C4Cl3CoO4Pb (space group R3), on the lattice of C4Cl3CoO4Sn by HSE06+D3 -> average nearest-neighbor distance ⟨dNN⟩ 1.585 angstrom, mean bond length between the Pb site and its 4 nearest neighbours 2.468 angstrom
YPd5Al4 (space group P4/mmm) by PBEsol -> lowest optical phonon frequency at Γ (imaginary shown as negative) 57.55 cm⁻¹
Zn8AlGa (space group C2/m) by r2SCAN -> lattice constant a 22.26 angstrom, lattice parameter b 2.854 angstrom, cell length c 4.671 angstrom, theoretical density 6.942 g/cm³, average nearest-neighbor distance ⟨dNN⟩ 2.656 angstrom, lattice parameter β (conventional cell) 92.42 °
Hf2CrZn (space group P4/mmm, #123), lattice fixed to that of Ti2CrZn by WC -> density of states within about 0.2 eV of the Fermi energy 0.884 states/eV per atom, average Fermi velocity 3.437 10⁵ m/s
Pb3Hg4Se2Te5 (space group R3m, #160) by EV93 -> computed E_gap 0.4 eV
β-Ge3N4, applied [1-100]–[11-20] shear of +3.6% by r2SCAN (remark: doubtful: two programs disagree under PBEsol) -> orientationally averaged effective hole mass (harmonic average) 6.773 m₀
Gd2CuO4 (space group I4/mmm) by PBEsol -> net spin moment 2.0 μB per atom
ordered In0.75Ga0.25As0.75Sb0.25 (space group Amm2, #38) by r2SCAN -> atomic volume 29 Å3/atom
C20H14N2S6 (space group P21/c, #14) by PET-MAD-S 1.6+D3(BJ) (machine-learned potential) (remark: without LO-TO splitting) -> highest phonon wavenumber at q = 0 (without LO–TO splitting) 3179 cm⁻¹
ordered AlSe0.5S0.5 (space group R3m, #160) by r2SCAN+D3(BJ) -> orientationally averaged effective hole mass (harmonic average) 0.596 m₀
Na2CN2 (space group C2/m), +1% biaxial strain in the (001) plane by TASK -> electron band mass 0.67 m₀
CaNaAuGeS4 (space group C2, #5), (010) plane strained biaxially by -1.5% by PBEsol -> electron band mass 0.55 m₀
Co2Ag2Ir3 (space group Cm, #8), (001) plane strained biaxially by -1.6% by HSE06 (remark: doubtful: the cell isn't fully relaxed) -> computed E_gap 0.0 eV
Cs3Ag2I (space group P4/mmm, #123), -1.5% strain applied along the [100] axis by PBEsol -> computed E_gap 0.2 eV
VPd7 (space group I4/mmm, #139) by SevenNet-l3i5 (machine-learned potential) -> polycrystalline shear modulus in the Voigt-Reuss-Hill approximation 52.02 GPa, isotropic Young's modulus in the Voigt–Reuss–Hill (VRH) scheme 140.8 GPa, C11 201.2 GPa, C12 142.6 GPa, C13 140.8 GPa, C33 193.6 GPa
C6H9N3S2 (space group P21, #4), (001) plane strained biaxially by +2.4% by rVV10 -> electron band mass 2.13 m₀
InGaTeS (space group Pm), Pm order with 0% unlike pairs by rev-vdW-DF2 -> atomic volume 29 Å3/atom
Ru4PtNi (space group P3m1, #156) by PBEsol -> computed E_gap 0.0 eV
BaSiO3 (space group P212121) by HSE06 -> computed E_gap 6.3 eV
rutile TiO2 (space group P42/mnm, #136) by rSCAN -> computed minimum direct band gap 2.325 eV; vs lab value: smallest direct gap = 3.2 eV (rutile)
NaBrF2 (space group R-3m, #166), pressurized to 5 GPa by PET-MAD-S 1.6 (machine-learned potential) -> atomic volume 16 Å3/atom
Bi2Sb2STe5 (space group P2/m), +1.5% biaxial strain in the (001) plane by PET-MAD-S 1.6+D3(BJ) (machine-learned potential) -> E_strained − E_unstrained 2.836 meV atom⁻¹, mean in-plane stress σ∥ (positive = tensile) 0.913 GPa
TiP (space group Fm-3m) by r2SCAN -> theoretical density 4.231 g/cm³, average nearest-neighbor distance ⟨dNN⟩ 2.492 angstrom, lattice constant a 4.983 angstrom, mean bond length between the Ti site and its 6 nearest neighbours 2.492 angstrom; vs lab value: TiP (P63/mmc): density = 4.08 g/cm³ (crystal or theoretical maximum density)
Cd2SnPbP3Bi (space group P1) by HSE06 -> computed E_gap 0.2 eV
LiMnAu2 (space group Fm-3m, #225), all spins aligned parallel by PBEsol+SOC -> net spin moment 1.1 μB per atom
TaTi4S6Se4 (space group P3m1, #156) by HSE06 -> density of states within about 0.4 eV of the Fermi energy 0.223 states/eV per atom
ZnY2GeN4 (space group I-42m, #121) by LDA -> atomic volume 14 Å3/atom
Mo2TiVSe8 (space group Pmm2) by HSE06+D3(BJ) -> net spin moment 0.1 μB per atom
Au6InSb (space group Pmm2, #25), -3% strain applied along the [100] axis by r2SCAN (remark: doubtful: the k-mesh, or the interpolation on it, may be too coarse) -> density of states within about 0.2 eV of the Fermi energy 0.309 states/eV per atom
Al3B4N6As (space group R3m, #160) by r2SCAN -> atomic volume 9 Å3/atom
HfZr2PdNi3As4 (space group Pm, #6) by r2SCAN -> ΔHf -0.9 eV/atom
SbAlCl6 (space group C2/m, #12) by HSE06+D3 -> atomic volume 32 Å3/atom